orthorhombic Sr3In2SnGe (Imm2, No. 44) / LDA / DOS near EF (about ±0.2 eV): 0.318 states/eV per atom
tetragonal BeZn2CdS4 (P-42m, No. 111) / PET-OMAD-S+D3(BJ) (machine-learned potential) / Voigt–Reuss–Hill shear modulus: 31.99 GPa / Young's modulus E in the Hill approximation: 84.77 GPa / single-crystal elastic constant C11: 110.2 GPa / single-crystal elastic constant C12: 68.30 GPa / single-crystal elastic constant C13: 66.41 GPa / single-crystal elastic constant C33: 104.1 GPa
HfCuGe (P63/mmc) / r²SCAN / DOS near EF (about ±0.2 eV): 0.325 states/eV per atom
monoclinic Mg2ZrO4 (C2/m, No. 12) / PBEsol / volume: 12.8 Å³/atom